{"formula": "TiSn2S6", "sg": "#12", "xc": "LDA", "remark": "doubtful: it includes the strain energy of another functional's geometry", "heat of formation [eV/atom]": -0.76}
{"formula": "Sn3SiS8", "sg": "#5", "xc": "PET-OMat-S (machine-learned potential)", "heat of formation [eV/atom]": -0.37}
{"formula": "zirconium oxide", "case": "(100)-oriented slab, ≈9-Å-thick layer", "xc": "BLYP", "calculated min. direct gap [eV]": 3.050}
{"formula": "(100)-oriented HfZrN surface", "sg": "#31", "case": "d_slab = 4.9 Å", "xc": "PET-OMAD-S (machine-learned potential)", "γ_surf [J/m²]": 2.27}
{"formula": "ZrCuSiAs", "sg": "P4/nmm", "case": "Hf substituting for Zr, 12.5% Hf", "xc": "PBEsol", "average DOS within approximately ±0.4 eV of the Fermi level [states/eV per atom]": 0.205}
{"formula": "MoO3", "case": "P substituting for O (site 1 of 3) in a sheet, 8.33% P", "xc": "HSEsol", "calculated maximum gap around the Fermi energy [eV]": 1.745, "calculated ε(lowest unoccupied) − ε(highest occupied) [eV]": 1.745, "cell spin magnetic moment [μB]": 1, "largest single-site spin moment (m_max) [μB]": 0.419}
{"formula": "In2AlPAs2", "sg": "Cm", "case": "(010) surface, 4.1 Å film", "xc": "LDA", "E_vac − E_CBM [eV]": 3.90}
{"formula": "(010)-oriented Co2Ag2Al3 surface", "sg": "#8", "case": "d_slab = 7.1 Å", "xc": "PW91", "WF [eV]": 3.97}
{"formula": "(11-20)-oriented SiPb surface", "sg": "#186", "case": "d_slab = 4.4 Å", "xc": "PBE", "E_vac − E_CBM [eV]": 4.30}
{"formula": "VMoN2", "sg": "#164", "xc": "PBEsol", "heat of formation [eV/atom]": -0.98}
{"formula": "YScSi2O7", "sg": "#5", "case": "Al_Si, on 1 of 6 sublattice sites", "xc": "r2SCAN", "substitution energy E_sub [eV]": 2.68}
{"formula": "Sn2SiGeO8", "sg": "#47", "xc": "SevenNet-0+D3(BJ) (machine-learned potential)", "Voigt–Reuss–Hill shear modulus [GPa]": 103.1, "modulus of elasticity (Hill average) [GPa]": 266.6, "ω_max(Γ) of the simulation cell [1/cm]": 866.5, "Hill-averaged Poisson ratio": 0.293, "polycrystalline longitudinal elastic wave velocity v_l [km/s]": 7.623, "aggregate shear-wave velocity V_S [km/s]": 4.125}
{"formula": "CrB-type CaSi", "sg": "Cmcm", "xc": "PW91", "remark": "doubtful", "Fermi-surface average of v_F [10⁵ m/s]": 3.458}
{"formula": "(11-20)-oriented KMgAs surface", "sg": "#186", "case": "d_slab = 8.9 Å", "xc": "HSE06@PBE", "calculated min. direct gap [eV]": 1.258}
{"formula": "(10-10)-oriented Ta2NbN3 surface", "sg": "#189", "case": "d_slab = 18.0 Å", "xc": "PBEsol", "mean nearest-neighbor separation [Å]": 2.054, "vertical distance between the film's topmost and bottommost nuclei [Å]": 17.00, "smallest interatomic separation [Å]": 1.966}
{"formula": "(111)-oriented face-centered cubic palladium surface", "case": "d_slab = 11.4 Å", "xc": "r2SCAN", "average DOS within approximately ±0.2 eV of the Fermi level [states/eV per atom]": 2.112}